First-principles data

the aqueous cleavage of the Ge-Ge bond of Ge(OGeH3)2(GeH3)-GeH3 (a cluster model of germanium under its native oxide) by F⁻ (adduct-free direct pathway, 1 M etchant, 3 added explicit waters) was studied in r2SCAN-D4/SMD//B3LYP-D4 (remark: this method missed its lab check; the change with temperature is unreliable; ωB97M-V's barriers for Ge and SiGe are far above those from measured etch rates), where its log10 k (Eyring, per bond, k in s⁻¹, 80 °C, 1 M etchant) equals -5.1. Within PBE0-D3(BJ)/SMD//B3LYP-D4, acid hydrolysis by H<sub>3</sub>O⁺ of the Si–H bond of the silicon model cluster SiH<sub>2</sub>(SiH<sub>3</sub>)–H in water (adduct-free direct pathway, 1 M etchant, 3 added explicit waters) (remark: this method missed its lab check; the change with temperature is unreliable; probably too high, as the hydronium must stay beside the bond) is found to have a log10 k (Eyring, per bond, k in s⁻¹, 80 °C, 1 M etchant) of -7.4 and a log10 k (Eyring, per bond, k in s⁻¹, 160 °C, 1 M etchant) of -5.3. Within LC-ωPBE-D3(BJ)/SMD//B3LYP-D4, aqueous Al–O bond breaking by the HF<sub>2</sub>⁻ ion in a silicate of aluminum modeled as the cluster [Al(OH)<sub>3</sub>-OSi(OH)<sub>3</sub>]⁻ (3 additional explicit water molecules, 1 M etchant, pathway in which the metal first binds the incoming group) (remark: this method missed its lab check; the change with temperature is unreliable; continuum solvation is poor at so high a charge; the metal has fewer neighbors than in many solids, so may react far more easily than its film; the metal may hold too few waters; ωB97M-V's barriers on metals are below measured ones; forms with a further bridge, which can be much lower, were left out) is found to have a log10 k (Eyring, per bond, k in s⁻¹, 80 °C, 1 M etchant) of 5.8. Si–Ge bond cleavage in SiH<sub>2</sub>(GeH<sub>3</sub>)-GeH<sub>3</sub> (a cluster model of SiGe) by F⁻ in aqueous solution (extra explicit waters: 6, etchant: 1 M, mechanism: associative) was studied in LC-ωPBE-D3(BJ)/SMD//B3LYP-D4 (remark: this method missed its lab check; the change with temperature is unreliable; ωB97M-V's barriers for Ge and SiGe are far above those from measured etch rates), where its log10 k (Eyring, per bond, k in s⁻¹, 80 °C, 1 M etchant) equals -2.2. Within LC-ωPBE-D3(BJ)/SMD//B3LYP-D4, Si–O bond cleavage in Si(OSiH<sub>3</sub>)<sub>3</sub>-OH (a cluster model of SiO<sub>2</sub>) by F⁻ in aqueous solution (extra explicit waters: 3, etchant: 1 M, mechanism: associative) (remark: this method missed its lab check) is found to have a log10 k (Eyring, per bond, k in s⁻¹, 25 °C, 1 M etchant) of -5.0. the oxidation of the Ge–Si bond in Ge(OH)<sub>3</sub>-SiH<sub>3</sub> (a cluster model of SiGe) by aqueous H<sub>2</sub>O<sub>2</sub> in the presence of HF (3 additional explicit water molecules, 1 M preassociated etchant, stepwise oxidation) was studied in r2SCAN-D4/SMD//B3LYP-D4 (remark: this method missed its lab check; the change with temperature is unreliable; ωB97M-V's barriers for Ge and SiGe are far above those from measured etch rates), where its log10 of the reaction rate per bond in 1/s from the Eyring equation at 80 °C with the preassociated etchant complex at 1 M equals 6.0. Within LC-ωPBE-D3(BJ)/SMD//B3LYP-D4, oxidation by aqueous peracetic acid (PAA) of the Ge–Ge bond in germanium modeled as a Ge(OH)<sub>2</sub>F–GeH<sub>3</sub> cluster (3 additional explicit water molecules, 1 M etchant, stepwise oxidation) (remark: this method missed its lab check; the change with temperature is unreliable; ωB97M-V's barriers for Ge and SiGe are far above those from measured etch rates) is found to have a log10 k (Eyring, per bond, k in s⁻¹, 80 °C, 1 M etchant) of -8.4. In–N bond cleavage in In(OH)F(H<sub>2</sub>O)-NHIn(OH)<sub>2</sub>(H<sub>2</sub>O) (a cluster model of InN) by HCl in aqueous solution (extra explicit H2O: 3, etchant: 1 mol/L, preassociated, pathway: metal binds incoming ligand first) was studied in LC-ωPBE-D3(BJ)/SMD//B3LYP-D4 (remark: this method missed its lab check; the metal has fewer neighbors than in many solids, so may react far more easily than its film; the metal may hold too few waters; ωB97M-V's barriers on metals are below measured ones; forms with a further bridge, which can be much lower, were left out), where its log10 of the reaction rate per bond in 1/s from the Eyring equation at 25 °C with the preassociated etchant complex at 1 M equals 1.1. the solution-phase oxidation by HO<sub>2</sub>⁻ of the Si–Ge linkage in Si(OH)F<sub>2</sub>–GeH<sub>3</sub> (a cluster mimicking SiGe, with water as solvent) (3 additional explicit water molecules, 1 M etchant, stepwise oxidation) was studied in PBE0-D3(BJ)/SMD//B3LYP-D4 (remark: this method missed its lab check; the change with temperature is unreliable; another of the molecules may react from a side branch more easily; rough, as its top isn't a saddle; ωB97M-V's barriers for Ge and SiGe are far above those from measured etch rates), where its log10 k (Eyring, per bond, k in s⁻¹, 80 °C, 1 M etchant) equals 5.7. breaking of the Ge-H bond of GeH<sub>3</sub>-H by OH⁻ ions accompanied by N(CH<sub>3</sub>)<sub>4</sub>⁺ in aqueous solution (extra explicit H2O: 3, etchant: 1 mol/L, preassociated, mechanism: associative) was studied in ωB97M-V/C-PCM//B3LYP-D4 (remark: this method missed its lab check; the change with temperature is unreliable; rough, as its top isn't a saddle; ωB97M-V's barriers for Ge and SiGe are far above those from measured etch rates), where its log10 of the reaction rate per bond in 1/s from the Eyring equation at 80 °C with the preassociated etchant complex at 1 M equals -4.9. the aqueous cleavage of the Si-O bond of Si(OH)F2-OH by water (helped by H3PO4) (3 further explicit waters, etchant at 1 mol/L, associative path) was studied in PBE0-D3(BJ)/SMD//B3LYP-D4 (remark: this method missed its lab check; the change with temperature is unreliable), where its log10 k (Eyring, per bond, k in s⁻¹, 80 °C, 1 M etchant) equals 5.6 and its log10 k (Eyring, per bond, k in s⁻¹, 160 °C, 1 M etchant) equals 5.0. the aqueous cleavage of the Si-O bond of Si(CH=CH2)(CH3)2-OSiH3 (a cluster model of a silylated oxide or low-k film) by HF with H3O⁺ (extra explicit H2O: 3, etchant: 1 mol/L, preassociated, pathway: direct, no adduct) was studied in LC-ωPBE-D3(BJ)/SMD//B3LYP-D4 (remark: this method missed its lab check; the change with temperature is unreliable), where its log10 of the reaction rate per bond in 1/s from the Eyring equation at 80 °C with the preassociated etchant complex at 1 M equals -0.9. the aqueous cleavage of the Ti-N bond of Ti(OH)3-NHTi(OH)3 (a cluster model of the oxidised surface of a nitride of Ti) by H2PO4⁻ (3 further explicit waters, etchant at 1 mol/L, a path on which the metal first binds the new group) was studied in ωB97M-V/SMD//B3LYP-D4 (remark: this method missed its lab check; a lower path may exist; another path, with a much lower barrier, may be taken instead; the metal has fewer neighbors than in many solids, so may react far more easily than its film; the metal may hold too few waters; ωB97M-V's barriers on metals are below measured ones; forms with a further bridge, which can be much lower, were left out), where its log10 k (Eyring, per bond, k in s⁻¹, 25 °C, 1 M etchant) equals 6.4. In–N bond cleavage in In(NH<sub>2</sub>)<sub>2</sub>(NH<sub>3</sub>)-NHIn(NH<sub>2</sub>)<sub>2</sub>(NH<sub>3</sub>) (a cluster model of InN) by HCl in aqueous solution (extra explicit H2O: 3, etchant: 1 mol/L, preassociated, pathway: metal binds incoming ligand first) was studied in LC-ωPBE-D3(BJ)/SMD//B3LYP-D4 (remark: this method missed its lab check; the change with temperature is unreliable; the metal has fewer neighbors than in many solids, so may react far more easily than its film; the metal may hold too few waters; ωB97M-V's barriers on metals are below measured ones; forms with a further bridge, which can be much lower, were left out), where its log10 of the reaction rate per bond in 1/s from the Eyring equation at 80 °C with the preassociated etchant complex at 1 M equals 2.4. the reaction of the F⁻ ion with Si(SiH<sub>3</sub>)<sub>3</sub>-H (a cluster model of Si) in water that breaks the Si-H bond (extra explicit waters: 2, etchant: 1 M, mechanism: associative) was studied in LC-ωPBE-D3(BJ)/SMD//B3LYP-D4 (remark: this method missed its lab check; the change with temperature is unreliable), where its log10 k (Eyring, per bond, k in s⁻¹, 80 °C, 1 M etchant) equals -4.4. Within LC-ωPBE-D3(BJ)/SMD//B3LYP-D4, the reaction of the SiGe model cluster SiH<sub>3</sub>-GeH<sub>3</sub> with HF<sub>2</sub>⁻ and NH<sub>4</sub>⁺ in water that breaks the Si–Ge bond (extra explicit H2O: 3, etchant: 1 mol/L, preassociated, mechanism: associative) (remark: this method missed its lab check; the change with temperature is unreliable; rough, as its top isn't a saddle; ωB97M-V's barriers for Ge and SiGe are far above those from measured etch rates) is found to have a log10 of the reaction rate per bond in 1/s from the Eyring equation at 80 °C with the preassociated etchant complex at 1 M of -3.5. Within ωB97M-V/C-PCM//B3LYP-D4, the breaking of the Si-N bond by F⁻(aq) in silicon nitride modeled as the cluster Si(NH<sub>2</sub>)<sub>3</sub>-NH<sub>2</sub> (A-type (associative) path, +1 explicit H2O, 1 M etchant) (remark: this method missed its lab check; the change with temperature is unreliable; with so few waters the barrier may be far off; ωB97M-V's Si-N barriers are far below those from measured etch rates) is found to have a log10 k (Eyring, per bond, k in s⁻¹, 80 °C, 1 M etchant) of 1.3. Si–O bond cleavage in SiF<sub>3</sub>-OSiH<sub>3</sub> (a cluster model of SiO<sub>2</sub>) by NH<sub>3</sub> in aqueous solution (extra explicit waters: 3, etchant: 1 M, mechanism: associative) was studied in LC-ωPBE-D3(BJ)/SMD//B3LYP-D4 (remark: this method missed its lab check; the change with temperature is unreliable; another of the molecules may react from a side branch more easily), where its log10 k (Eyring, per bond, k in s⁻¹, 80 °C, 1 M etchant) equals 6.0. Within ωB97M-V/C-PCM//B3LYP-D4, the aqueous cleavage of the Si-O bond of Si-OH at a corner of the cage Si4O6, whose other corners bear H (a cluster model of SiO2) by OH⁻ (3 further explicit waters, etchant at 1 mol/L, associative path) (remark: this method missed its lab check; the change with temperature is unreliable) is found to have a log10 k (Eyring, per bond, k in s⁻¹, 80 °C, 1 M etchant) of 2.8. Ge-H bond breaking of GeH(SiH<sub>3</sub>)<sub>2</sub>-H, modeling SiGe, through acid hydrolysis with H<sub>3</sub>O⁺ in aqueous medium (adduct-free direct pathway, 1 M etchant, 3 added explicit waters) was studied in PBE0-D3(BJ)/SMD//B3LYP-D4 (remark: this method missed its lab check; the change with temperature is unreliable; ωB97M-V's barriers for Ge and SiGe are far above those from measured etch rates), where its log10 k (Eyring, per bond, k in s⁻¹, 80 °C, 1 M etchant) equals -10.1 and its log10 k (Eyring, per bond, k in s⁻¹, 160 °C, 1 M etchant) equals -7.5. Ge-O bond breaking by H<sub>2</sub>O<sub>2</sub>(aq), without O-O scission, in GeO modeled as a Ge(OH)-OGeOH cluster (extra explicit waters: 3, etchant: 1 M, mechanism: associative) was studied in ωB97M-V/C-PCM//B3LYP-D4 (remark: this method missed its lab check; the change with temperature is unreliable), where its log10 k (Eyring, per bond, k in s⁻¹, 80 °C, 1 M etchant) equals 5.7. Within LC-ωPBE-D3(BJ)/SMD//B3LYP-D4, the aqueous cleavage of the Si-N bond of Si(NH2)F2-N(SiH3)2 (a cluster model of silicon nitride) by HO2⁻ (keeping its O-O bond) (3 further explicit waters, etchant at 1 mol/L, associative path) (remark: this method missed its lab check; the change with temperature is unreliable; probably overstates the barrier, as another protonated group would leave first; ωB97M-V's Si-N barriers are far below those from measured etch rates) is found to have a log10 k (Eyring, per bond, k in s⁻¹, 80 °C, 1 M etchant) of 5.6. Within DLPNO-CCSD(T)/CBS//B3LYP-D4 plus ωB97M-V/SMD solvation, the aqueous oxidation of the Si-B bond of Si(OH)3-BH3⁻ (a cluster model of boron-doped silicon) by HO2⁻ (3 further explicit waters, etchant at 1 mol/L, one-step oxidation) (remark: this method missed its lab check; the change with temperature is unreliable; continuum solvation is poor at so high a charge) is found to have a log10 k (Eyring, per bond, k in s⁻¹, 80 °C, 1 M etchant) of 1.3. the oxidation of the Si–Si bond in the silicon cluster model SiH<sub>2</sub>(SiH<sub>3</sub>)-SiH<sub>3</sub> by HO<sub>2</sub>⁻ in aqueous solution (4 additional explicit water molecules, 1 M etchant, stepwise oxidation) was studied in r2SCAN-D4/SMD//B3LYP-D4 (remark: this method missed its lab check; the change with temperature is unreliable), where its log10 k (Eyring, per bond, k in s⁻¹, 80 °C, 1 M etchant) equals 6.3.